{"compound": "Ba8RhPt2", "space_group": "C2/m, monoclinic", "method": "r2SCAN+rVV10", "formation energy per atom [eV/atom]": -0.35}